* TiCoAl2 (P4/mmm, tetragonal): r²SCAN electric field gradient (EFG) Vzz at titanium nuclei 2.00 ×10²¹ V/m², ηQ(Ti) 0.52, Ti quadrupolar coupling constant CQ (absolute value) 11.9 MHz, max. NQR freq. (Ti) 2.48 MHz, electric field gradient (EFG) Vzz at cobalt nuclei 1.96 ×10²¹ V/m², ηQ(Co) 0.23
* VMo4 (R-3m): r²SCAN electric field gradient (EFG) Vzz at vanadium nuclei 0.19 ×10²¹ V/m², ηQ(V) 0.00, V quadrupolar coupling constant CQ (absolute value) 0.244 MHz, max. NQR freq. (V) 0.052 MHz
* Rb2KAgCl4 (Cmcm, orthorhombic): r²SCAN+rVV10 electric field gradient (EFG) Vzz at rubidium nuclei 2.57 ×10²¹ V/m², ηQ(Rb) 0.71, Rb quadrupolar coupling constant CQ (absolute value) 8.28 MHz, max. NQR freq. (Rb) 4.47 MHz, electric field gradient (EFG) Vzz at potassium nuclei -0.95 ×10²¹ V/m², ηQ(K) 0.26
* K2Fe2O(C2O4)2Cl2·4H2O (Fdd2, orthorhombic): r²SCAN+U+rVV10 electric field gradient (EFG) Vzz at chlorine nuclei 6.62 ×10²¹ V/m², ηQ(Cl) 0.46, Cl quadrupolar coupling constant CQ (absolute value) 13.1 MHz, max. NQR freq. (Cl) 6.77 MHz
* Tl2SrVCl6 (R-3, rhombohedral): r²SCAN+U+rVV10 electric field gradient (EFG) Vzz at thallium nuclei 4.43 ×10²¹ V/m², ηQ(Tl) 0.00, electric field gradient (EFG) Vzz at strontium nuclei 3.23 ×10²¹ V/m², ηQ(Sr) 0.00, Sr quadrupolar coupling constant CQ (absolute value) 23.9 MHz, max. NQR freq. (Sr) 3.98 MHz
* AlRhSe3 (Pnma, orthorhombic): r²SCAN electric field gradient (EFG) Vzz at aluminum nuclei 0.55 ×10²¹ V/m², ηQ(Al) 0.65, Al quadrupolar coupling constant CQ (absolute value) 1.95 MHz, max. NQR freq. (Al) 0.547 MHz, electric field gradient (EFG) Vzz at rhodium nuclei 2.24 ×10²¹ V/m², ηQ(Rh) 0.21
* Sn(BF4)I (C2/m, monoclinic): r²SCAN+rVV10 electric field gradient (EFG) Vzz at tin nuclei 19.6 ×10²¹ V/m², ηQ(Sn) 0.85, electric field gradient (EFG) Vzz at boron nuclei -0.61 ×10²¹ V/m², ηQ(B) 0.64, B quadrupolar coupling constant CQ (absolute value) 0.599 MHz, max. NQR freq. (B) 0.319 MHz
* CsTlMnBr4 (P21/m, monoclinic): r²SCAN+U+rVV10 electric field gradient (EFG) Vzz at manganese nuclei -0.95 ×10²¹ V/m², ηQ(Mn) 0.73, Mn quadrupolar coupling constant CQ (absolute value) 7.55 MHz, max. NQR freq. (Mn) 2.09 MHz